HISS predicts that rhombohedral Ni3Te4 [R-3m] (10 GPa) has a density of states N(E) averaged over approximately EF ± 0.2 eV of 0.469 states/eV per atom.
GGA-PBEsol predicts that ScCu3P2 [P-3m1] has a density of states N(E) averaged over approximately EF ± 0.2 eV of 0.102 states/eV per atom, a G_VRH of 33.66 GPa, a polycrystalline Young's modulus (Hill) of 93.18 GPa, an elastic stiffness constant C11 of 252.1 GPa, an elastic stiffness constant C12 of 125.9 GPa and an elastic stiffness constant C13 of 84.94 GPa.
BLYP+SOC predicts that monoclinic LiCe2RuO6 [C2/m] has a density of states N(E) averaged over approximately EF ± 0.2 eV of 0.583 states/eV per atom, a maximum atom-resolved spin moment of 0.854 μ_B and a largest orbital moment magnitude on any atom of 0.072 μ_B.
GGA-PBEsol gives rhombohedral NiCo4Ge2 [R-3m] (-0.75% isotropic strain within the (0001) plane) a density of states N(E) averaged over approximately EF ± 0.2 eV of 1.023 states/eV per atom, a degree of spin polarisation around EF of -28.85 %, a maximum atom-resolved spin moment of 0.580 μ_B, an energy relative to the unstrained structure of 1.838 meV per atom and a mean in-plane stress σ∥ (positive = tensile) of -3.388 GPa.
GGA-PBEsol gives Ta4RhFe3 [P4/mmm] (+2.25% shear strain between [100] and [001]) a density of states N(E) averaged over approximately EF ± 0.2 eV of 0.902 states/eV per atom, a degree of spin polarisation around EF of 37.71 %, a maximum atom-resolved spin moment of 1.340 μ_B, an energy relative to the unstrained structure of 1.435 meV per atom and a shearing stress of 1.431 GPa.
HSE03 predicts that tetragonal Mn4Co5 [I4/mmm] has a density of states N(E) averaged over approximately EF ± 0.2 eV of 0.245 states/eV per atom, a degree of spin polarisation around EF of -18.13 % and a maximum atom-resolved spin moment of 3.550 μ_B.
GGA-PBEsol gives NbV5 [P-3m1] (+2% uniaxial strain along [0001]) a density of states N(E) averaged over approximately EF ± 0.2 eV of 1.674 states/eV per atom, an energy relative to the unstrained structure of 1.714 meV per atom and a tension-positive uniaxial stress of 1.611 GPa.
WC gives MoWPt4 [C2/m] a density of states N(E) averaged over approximately EF ± 0.2 eV of 0.583 states/eV per atom.
mBEEF gives Sn7C [Pm] a density of states N(E) averaged over approximately EF ± 0.2 eV of 0.218 states/eV per atom.
mBEEF predicts that Au5Sn [R32] (-3% biaxial strain in the (0001) plane) (remark: doubtful: the k-mesh, or the interpolation on it, may be too coarse) has a density of states N(E) averaged over approximately EF ± 0.2 eV of 0.286 states/eV per atom.
WC predicts that orthorhombic MgWMn2B4 [Pmmm] (at the lattice parameters of MgCrMn2B4) has a density of states N(E) averaged over approximately EF ± 0.2 eV of 0.446 states/eV per atom.
r²SCAN predicts that rhombohedral Sc2TiInO6 [R3] (2 GPa) has a density of states N(E) averaged over approximately EF ± 0.2 eV of 0.350 states/eV per atom, a degree of spin polarisation around EF of 100 % and a maximum atom-resolved spin moment of 0.782 μ_B.